Computed values

crystal	functional	remark	result
a single Co adatom on one layer of pseudomorphic Cu on Rh(111)	r2SCAN+rVV10	not checked against measurements; the slab's magnetism may be an artefact; the added element's arrangement is assumed	lowest hopping diffusion barrier 0.053 eV; adatom–surface atom exchange barrier, Eex 0.515 eV
single Ta adatom on a WSe2 monolayer	HSE06//r2SCAN+rVV10	the same calculation in r2SCAN+rVV10 missed its lab check on barriers; the adatom is metastable, as it's lower once it enters or rearranges the surface; it may sink or react before it hops	lowest hopping diffusion barrier 0.593 eV
one adsorbed Re atom on an Ir(111) substrate	RPBE	the same calculation in r2SCAN+rVV10 missed its lab check on barriers	lowest hopping diffusion barrier 0.707 eV
single In adatom on a MoTe2 monolayer	r2SCAN+rVV10	this method missed its lab check on barriers	lowest hopping diffusion barrier 0.149 eV
one adsorbed Zr atom on an Al(100) substrate	GGA-PBEsol	the same calculation in r2SCAN+rVV10 missed its lab check on barriers	lowest hopping diffusion barrier 0.641 eV; adatom–surface atom exchange barrier, Eex 0.194 eV
lone Mo atom adsorbed on Ag(111) with both in-plane lattice constants expanded by 3%	r2SCAN+rVV10	not checked against measurements	lowest hopping diffusion barrier 0.036 eV
a single Pd adatom on Pt(100)	RPBE	the same calculation in r2SCAN+rVV10 missed its lab check on barriers	lowest hopping diffusion barrier 0.722 eV; adatom–surface atom exchange barrier, Eex 0.601 eV
single Co adatom on a 1-ML pseudomorphic Re overlayer on Ru(0001)	GGA-PBEsol	not checked against measurements; the added element's arrangement is assumed	lowest hopping diffusion barrier 0.340 eV
isolated Mo adatom on Ta(110) with 25% Ge in the top layer	RPBE	not checked against measurements; a lower route may have been missed; a lower site may have been missed; the adatom is metastable, as it's lower once it enters or rearranges the surface; it may sink or react before it hops; probably depends on the cell's size; the clean slab's structure differs between functionals; the added element's arrangement is assumed	lowest hopping diffusion barrier 1.316 eV